Calculated properties

formula	space group	theory	volume per atom [Å3/atom]
HfZr2	#191	PBEsol	21.8
TlIO3	#160	SevenNet-l3i5 (machine-learned potential)	19.5